{"formula": "Ga2AlP2As", "sg": "Imm2", "xc": "GFN1-xTB (tight binding)", "bulk modulus [GPa]": 64}
{"formula": "Si5Sn", "sg": "I-4m2", "case": "uniaxial strain ∥ [110]: +3.6%", "xc": "PBEsol", "lowest zone-center optical phonon frequency (negative if imaginary) [1/cm]": 82.63, "average κL at room temperature [W m-1 K-1]": 36.48, "basal-plane (⊥ c) lattice thermal conductivity at room temperature [W m-1 K-1]": 43.14, "orientation-averaged phonon thermal conductivity at room temperature for isotopically pure material [W m-1 K-1]": 39.41}
{"formula": "Hg2Mg2SSe3", "sg": "P3m1", "xc": "HSE06", "calculated bandgap [eV]": 1.03}
{"formula": "BaCa2O2S2Sr", "sg": "P3m1", "xc": "HSE06", "formation enthalpy [eV atom⁻¹]": -2.44}